Crystal, Symmetry, Functional, Enthalpy of formation [eV/atom]
cubic Cs2LiFe(CN)6, No. 225, r²SCAN, -0.2